Calculated properties

sX-LDA gives a MgCdSSe(110) slab (Pmn2_1) (10.8 Å slab) a theoretical Eg of 2.57 eV. GGA-PBEsol gives Zr2Ti4MoN7 (P-1) a DOS near EF (about ±0.4 eV) of 0.438 states/eV per atom. GGA-PBEsol predicts that a neutral Al vacancy defect (site 8 of 9) in Pt4Cu2Al9 (P3m1) (cell size N_atoms = 45) has a DOS near EF (about ±0.4 eV) of 0.220 states/eV per atom. optB88-vdW predicts that Mg replacing Sn in RuSn2 (I4/mcm) (site fraction 1/16) has a DOS near EF (about ±0.4 eV) of 0.686 states/eV per atom. HSE06 hybrid DFT predicts that the (100) surface of Y2Sc2CSb2 (I4/mmm) (8.9 Å film) has a theoretical Eg of 0.00 eV. r2SCAN meta-GGA gives Zn replacing Ga in Y5Ir2Ga (Fmmm) (site fraction 1/4) a substitutional energy of 0.65 eV. r2SCAN meta-GGA predicts that a FrAuI2Cl(100) slab (I4/mmm) (16.2 Å slab) has a surface energy γ of 0.13 J/m2. r2SCAN meta-GGA gives Ti2TaAl9 (P-1) a DOS near EF (about ±0.4 eV) of 0.327 states/eV per atom.